the aqueous reaction CH3C(O)OOH + [Si(OH)3(BH3)]⁻ → CH3COOH + [Si(OH)3(OBH3)]⁻, undissociated molecules at 1 mol/L in pure water, no explicit solvent
functional: ωB97M-V/C-PCM//B3LYP-D4
remark: checked against only a few measurements
Gibbs free energy of reaction at 25 °C: -486.0 kJ/mol

reaction Rh(acac)(CO)2* → Rh(acac)(CO)* + CO* on Rh(111) precovered with 23.5 B per nm², 1.57 nm² cell, acac: acetylacetonate
functional: optB88-vdW//rev-vdW-DF2
remark: the same calculation in rev-vdW-DF2 missed its lab check on clean surfaces' barriers; the surface itself rearranges; the layer has a lower arrangement that the search missed; the search may have missed a lower arrangement of the layer; only an estimate, as no saddle converged
transition-state energy relative to the adsorbed reactant: 0.87 eV

gas-phase ion-pair formation e⁻ + SiF3(SMe) → SiF2(SMe)⁺ + F⁻ + e⁻
functional: PBE0-D3(BJ)//ωB97X-D3(BJ)
remark: not checked against measurements
0 K thermochemical threshold energy: 10.98 eV

the reaction SiH3F* → SiH3* + F* on Mo(321)
functional: rev-vdW-DF2
remark: not checked against measurements
reaction energy for separately adsorbed reactants and products: -0.95 eV

the gas-phase abstraction Rh(cod)Cp + CH3 → Rh(cyclo[CH2CH2CHCHCH2CHCHCH])Cp + CH4, cod: 1,5-cyclooctadiene
functional: ωB97M-V//ωB97X-D3(BJ)
remark: this method missed its lab check on transition metals' reaction enthalpies
heat of reaction ΔH at 298 K: -67.6 kJ/mol
ΔG of reaction at 100 °C and 1 bar: -68.3 kJ/mol
ΔG of reaction at 200 °C and 1 bar: -68.4 kJ/mol
ΔG of reaction at 300 °C and 1 bar: -68.4 kJ/mol
ΔG of reaction at 400 °C and 1 bar: -68.5 kJ/mol

beta-SiC, Ni incorporated on the Si sublattice, q = +2
functional: r²SCAN + T-matrix
remark: not checked against measurements; the defect's scattering is probably a little low; a weak resonance can come from the cell's size
resonance frequency for phonon scattering: 6.2 THz

amorphous form of InGaZnO$_{4}$, O atom (bonded to 2 In and 2 Ga; 3.22 Å from the defect) at interstitial H (charge -1; as H on metal; nearest metals Ga at 1.6 Å, In at 2.5 Å, In at 2.8 Å, In at 3.1 Å and Ga at 3.2 Å)
functional: r2SCAN meta-GGA
remark: not checked against measurements; a learned potential made the glass; usually not the lowest form at this charge; without the cell's charged background, about 0.2 eV higher per unit of positive charge; with the core hole its sign may differ
O 1s binding energy shift in the initial-state approximation, relative to the O mean in the pristine film: -0.20 eV
ΔE$_{B}$(O 1s, initial state) with respect to the same site in the defect-free cell: -0.03 eV

gaseous CNMe, name: methyl isocyanide
functional: r²SCAN-D4//ωB97X-D3(BJ)
remark: not checked against measurements; the ion is at best metastable
E(neutral) − E(anion) at the optimised anion geometry (weakly bound fragments): 3.96 eV

monoclinic ZrO2 (P21/c), C on O's site next to a vacancy of O, in its lowest form at each charge
functional: r2SCAN meta-GGA
remark: not checked against measurements
transition level ε(0/-) measured from the VBM: 3.59 eV
dε(0/-1)/dP, referenced to the VBM: 7 meV/GPa
shift per unit pressure of the (0/-1) trap depth measured from the conduction band edge, E$_{C}$ − E$_{T}$: -6 meV/GPa

polar orthorhombic Hf$_{0.5}$Zr$_{0.5}$O$_{2}$(111) thin film (space group Pca2_1) with iridium (111) top and bottom electrodes shorted together, 8 cation monolayers, chemically ordered, fcc Ir epitaxially strained to the ferroelectric, atomically sharp interfaces, monodomain, P referenced to the Fm-3m fluorite phase, layers counted along P
functional: r²SCAN+rVV10
remark: not checked against measurements
mean Bader charge per cation in cation plane 7: 2.67 e
mean Bader charge per cation in cation plane 8: 2.55 e

HCl on alpha-Al$_{2}$O$_{3}$(1$\bar{1}$02) bearing 4.1 singly coordinated OH and 4.1 bridging OH per nm², coverage 0.82 per nm², reacted: split into Cl (on Al) and H (on O), 1 Cl-H bond opened
functional: RPBE-D3//r²SCAN+rVV10
remark: not checked against measurements
reaction energy for chemisorption from the gas, with reaction at the surface (negative = exothermic): -1.84 eV

gas-phase reaction HfCl4 + Si(OCH3)(OSiH3)3 → Hf(CH3O)Cl3 + SiCl(OSiH3)3, second reactant: a molecular model of a methoxy group; surface modeled: silica
functional: ωB97M-V//ωB97X-D3(BJ)
remark: not checked against measurements; the saddle lies below the separated products; another of the model's groups binds in the highest saddle, which may lie too low
enthalpy of the singlet transition state relative to the separated reactants at 298 K: -8.2 kJ/mol